Calculated properties

DFT-r2SCAN gives TaNbMo2 (P4/mmm) an optical reflectivity R at 450 nm of 54 %, an optical reflectivity R at 550 nm of 51 %, an optical reflectivity R at 633 nm of 55 % and an optical reflectivity R at 650 nm of 57 %.
DFT-r2SCAN predicts that LaMgRu (Cmce) has an unscreened plasma energy of the conduction electrons of 2.17 eV, a lowest of the three principal unscreened plasma energies of 1.83 eV, a lowest plasmon energy of 11.58 eV, a solar absorptance αs (opaque) of 50 %, a visible light transmission (VLT) through a 10 nm film of 23 % and a width of the hyperbolic region of 0.00 eV.
r2SCAN+SOC predicts that RbLiInBr3 (P2_1/m) has an energy separation of the spin-split valence bands of 0.00 meV, a coefficient α of the SOC-induced valence-band spin splitting of 0.00 eV Å, a conduction-band spin splitting Δc of 0.00 meV and a SOC-induced spin-splitting parameter α (conduction band) of 0.00 eV Å.
DFT-r2SCAN gives EuCuP (P6_3/mmc) a magnetic moment per atom of 2.3 μ_B/atom.
r2SCAN+rVV10 gives Ca2InBi4 (I4/mmm) a width of the hyperbolic region of 0.00 eV and an interband ε2 averaged over 800–2500 nm of 36.
DFT-HSE06 gives RbNH2SO3 (Pbca) a theoretical direct gap Eg^dir of 7.27 eV and a theoretical electronic band gap Eg with SOC included of 7.19 eV.
DFT-r2SCAN gives GdPaMn4Si4 (P4/mmm) an optical reflectivity R at 450 nm of 45 %, an optical reflectivity R at 550 nm of 50 %, an optical reflectivity R at 633 nm of 48 % and an optical reflectivity R at 650 nm of 48 %.
r2SCAN+rVV10 gives C8H7O9Tb (P-1) a number of 5d electrons per terbium atom in filled states of 1.2, a centroid of the occupied Tb 5d PDOS (E_VBM = 0) of -4.08 eV, a number of 1s electrons per hydrogen atom in filled states of 0.5, a centroid of the occupied H 1s PDOS (E_VBM = 0) of -5.49 eV, a number of 2p electrons per carbon atom in filled states of 2.2 and a centroid of the occupied C 2p PDOS (E_VBM = 0) of -4.80 eV.
DFT-r2SCAN predicts that La3Ir3O11 (Pn-3) has a number of 2p electrons per oxygen atom in filled states of 4.8 and a band center ε_2p − EF of occupied O states of -4.07 eV.
r2SCAN+rVV10 gives Y5SiSe5 (C2/m) a σ_abs/V for a small spherical nanoparticle in water at λ = 400–700 nm of 9.9 μm²/μm³ and a σ_abs/V for a small spherical nanoparticle in water at λ = 700–1350 nm of 7.6 μm²/μm³.
r2SCAN shifted to the HSE06 gap predicts that MgZn2F6 (P42/mnm) has a real part of the refractive index at 589 nm with the electric field perpendicular to c of 1.45 and a n (E ∥ c, λ = 589 nm) of 1.48.
DFT-HSE06 gives Li3USn2S6 (C2/m) a theoretical energy band gap of 1.5 eV.
DFT-r2SCAN gives Mg2Ga5Al2 (P-1) a bulk modulus B0 of 56 GPa.
DFT-r2SCAN gives Fe7Ge4 (P-6m2) a number of 3d electrons per iron atom in filled states of 6.8, a band center ε_3d − EF of occupied Fe states of -2.70 eV, a number of 4s electrons per germanium atom in filled states of 1.5, a band center ε_4s − EF of occupied Ge states of -9.65 eV, a number of 4p electrons per germanium atom in filled states of 3.2 and a band center ε_4p − EF of occupied Ge states of -4.18 eV.
DFT-r2SCAN predicts that KSi2O4(OH) (C2/m) has a volume of 14 Å³ per atom.
r2SCAN+rVV10 gives GeS (P63mc) a number of 4s electrons per germanium atom in filled states of 1.8, a centroid of the occupied Ge 4s PDOS (E_VBM = 0) of -7.27 eV, a number of 4p electrons per germanium atom in filled states of 2.0, a number of 3p electrons per sulfur atom in filled states of 4.4 and a centroid of the occupied S 3p PDOS (E_VBM = 0) of -4.13 eV.